DFT results

Compound & Symmetry & Case & Functional & Remark & Result \\
\hline
amorphous In-Ga oxide (In:Ga = 1:5) & - & O atom (bonded to 3 Ga; 3.37 Å from the defect) at an O vacancy (charge 0; the missing O was bonded to 3 Ga; nearest metals Ga at 1.5 Å, Ga at 2.0 Å, Ga at 2.1 Å, In at 3.5 Å and Ga at 3.7 Å) & HSE06 on r2SCAN geometries & such values missed their lab check; a learned potential made the glass & ¹⁷O quadrupolar coupling constant C_Q 6.36 MHz \\
non-crystalline In-Zn oxide of metal composition In:Zn = 1:5 & - & O atom (bonded to 3 In and 1 Zn at 2.06 to 2.22 Å), defect-free, quenched sample 4 & LAK on r2SCAN geometries & such values missed their lab check; a learned potential made the glass; the sign means little, as η is near 1 & ¹⁷O quadrupolar coupling constant C_Q 2.52 MHz \\
reaction Si3H8* → SiH3SiH2* + SiH3* on Co/Si-terminated CoSi(100) precovered with 3.2 Me-amd per nm² & - & 1.56 nm² cell, Me-amd: N,N'-dimethylacetamidinate & harmonic transition-state theory on optB88-vdW//rev-vdW-DF2 & the same calculation in rev-vdW-DF2 missed its lab check on clean surfaces' barriers; the layer has a lower arrangement that the search missed; the barrier may be far too high, as the path may not begin at the reactant's lowest pose; the barrier may be too low, as DFT didn't follow the whole path & log10 of the reverse rate constant in s⁻¹ at 300 °C, per site at unit coverages -10.2; log10 of the reactive sticking coefficient at 300 °C, neglecting site blocking by the layer -19.8 \\
freestanding (011)-oriented ZrO2 thin film 8 cation layers thick, cut from the ferroelectric orthorhombic Pca2_1 phase & - & polar axis c, at -1.5% biaxial strain, bare & r2SCAN+rVV10 & not checked against measurements; it may have no barrier to the lower form; only metastable & cation Bader charge averaged over cation layer 1 (layer 1 at the positive polar face) 2.58 e; cation Bader charge averaged over cation layer 2 (layer 1 at the positive polar face) 2.65 e; cation Bader charge averaged over cation layer 3 (layer 1 at the positive polar face) 2.68 e; cation Bader charge averaged over cation layer 4 (layer 1 at the positive polar face) 2.68 e; cation Bader charge averaged over cation layer 5 (layer 1 at the positive polar face) 2.68 e; cation Bader charge averaged over cation layer 6 (layer 1 at the positive polar face) 2.68 e \\
gas-phase abstraction Ta((CH3)3CN)(N(CH3)2)3 + OH → Ta(CH3C(CH2)(CH3)N)(N(CH3)2)3 + H2O & - & - & PW6B95-D3(BJ)//ωB97X-D3(BJ) & the same calculation in ωB97M-V missed its lab check on activation energies & doublet TS enthalpy relative to isolated reactants (T = 298 K) -18.2 kJ mol⁻¹ \\
a-In–Ga–Zn–O with cation ratio In:Ga:Zn = 2:1:2 & - & O atom (bonded to 2 In and 2 Zn at 1.96 to 2.26 Å), defect-free, quenched sample 5 & LAK on r2SCAN geometries & such values missed their lab check; a learned potential made the glass & ¹⁷O quadrupolar coupling constant C_Q -2.85 MHz \\
SiO2(101) (α-cristobalite, single SiOH: 4.9 nm⁻²) & - & surface O atom (bonded to H and Si, and to Hf of the adsorbate; level with the adsorbate-free surface's top heavy atom) beside the adsorbed product of the step O-Hf(NEt2)3* + H → O-Hf(NEt2)2* + HNEt2 (earlier: Hf(NEt2)4 binds at O-H and loses NEt2 as HNEt2), coverage 0.61 per nm² & r2SCAN on r2SCAN+rVV10 geometries & the product may have lower forms & initial-state Bader charge of O (no core hole) -1.50 e; Bader charge of O with the core hole (hole charge included) -1.11 e \\
reaction cyclo[C(CH2)CCHCHCH]* → cyclo[CCCHCHCH]* + CH2* on Si-terminated ZrSi2(021) (axes c < a < b) & - & - & r2SCAN+rVV10//rev-vdW-DF2 & not checked against measurements & ΔE_rxn (species adsorbed separately) 0.19 eV \\
wurtzite aluminum nitride & - & complex formed by a titanium atom occupying an aluminum lattice site and a calcium atom occupying an aluminum lattice site, charge 0, atom: Ca with 4 N at 2.19 to 2.23 Å, part of the defect & HSE06 ΔSCF on r2SCAN geometries & such values missed their lab check, which had only other elements & Ca 2p core-level binding energy shift relative to substitutional Ca on the Al site in charge state -1 0.69 eV \\
a-In–Ga–Zn–O with cation ratio In:Ga:Zn = 10:1:1 & - & O atom (bonded to 2 In and 1 Ga; 3.43 Å from the defect) at interstitial H (charge -1; as a hydroxyl; nearest metals In at 2.5 Å, In at 2.6 Å, In at 2.7 Å, In at 2.7 Å and In at 3.0 Å) & r²SCAN & such values missed their lab check; a learned potential made the glass; it may ionize in a larger cell; metals trap two of the electrons, and in HSE06 such forms are almost never as stable as charge +1; includes a lasting rearrangement of the glass & ¹⁷O quadrupolar coupling constant C_Q -5.04 MHz; quadrupolar asymmetry 0.54 \\
W(110) surface with a 1/2 ML (2×1) oxygen overlayer in threefold sites & - & O atom (in CH3O; bonded to C, and to 3 W of the surface) of the adsorbed product of the step MeOH → OMe* + H* (MeOH dissociates at a bond to H), coverage 0.88 per nm² & r2SCAN on r2SCAN+rVV10 geometries & the product may have lower forms & initial-state Bader charge of O (no core hole) -1.19 e; Bader charge of O with the core hole (hole charge included) -0.76 e; change in adsorbate Bader electron population from the ground state to the core-hole state (overestimates electron transfer) 0.46 \\
orthorhombic Hf0.5Zr0.5O2 sandwiched between two TiN(111) electrodes & - & Ti atom (bonded to 4 N at 2.07 to 2.15 Å and 1 O at 2.14 Å; bonded to the added N; in the electrode's outer plane that the polarization points towards) at interstitial N (1.4 Å outside the electrode's outer plane that the polarization points towards) in a stack & r2SCAN ΔSCF & atoms' shifts narrowly missed their lab check; one small model of the interface; the stack's own moments are left out & Ti 2p3/2 CEBE (zero at EF, scale calibrated to one measured line) 454.79 eV; shift in the titanium 2p binding energy from its average in the interior of the electrode in the structure without the defect -0.32 eV \\
h-BN & P63/mmc & C on N's site next to O on N's site, at the measured lattice, charge +1, spin 1/2, about Cs symmetry, nucleus: N with 3 B at 1.42 to 1.46 Å, 2.52 Å from the atom with the most spin & PBEsol on HSE06 geometries & - & isotropic part of the nitrogen-14 hyperfine tensor 0.35 MHz; dipolar hyperfine coupling T of ¹⁴N (A∥ = A_iso + 2T) 1.64 MHz; CQ(¹⁴N) -0.68 MHz; Voronoi spin population of the atom 0.031 electrons \\
cubic boron arsenide & - & titanium atom occupying a boron lattice site, in its lowest form at each charge & DD-r2SCAN & not checked against measurements & lowest eigenvalue of the elastic dipole tensor in charge state 0 (positive for lattice expansion) 17.6 eV; median of the three elastic dipole tensor eigenvalues for the defect with charge 0 (positive when the crystal tends to expand) 17.6 eV; largest eigenvalue of the defect force-dipole tensor at charge 0 (positive when the defect expands the lattice) 21.6 eV \\
a-In–Ga–Zn–O with cation ratio In:Ga:Zn = 5:1:3 & - & In atom (neighbours O at 2.06, 2.11, 2.20, 2.28 and 2.60 Å; nearest metal In at 3.23 Å; 2.1 Å from the defect) at an O vacancy holding one H (charge 0; as H on metal; the missing O was bonded to 2 In and 2 Zn; nearest metals Zn at 2.0 Å, In at 2.1 Å, In at 2.1 Å, Zn at 3.2 Å and Zn at 3.5 Å) & r²SCAN & not checked against measurements; a learned potential made the glass; it may ionize in a larger cell; this method's Ga and In couplings were 30 to 70% too small in two measured radicals; the isotropic part lacks core polarization; this form is never the stable one in HSE06 & A_iso(¹¹⁵In) 1158 MHz; ¹¹⁵In A-tensor principal value (smallest by absolute value) 1127 MHz; ¹¹⁵In HFCC (intermediate-magnitude principal component) 1131 MHz; ¹¹⁵In hyperfine coupling tensor principal component (largest in magnitude) 1216 MHz \\
amorphous In-Ga-Zn oxide (In:Ga:Zn = 2:1:3) & - & Zn atom (bonded to 4 O at 1.87 to 2.30 Å), defect-free, quenched sample 5 & r2SCAN with semicore states & such values missed their lab check; a learned potential made the glass & QCC C_Q for Zn-67 38.4 MHz \\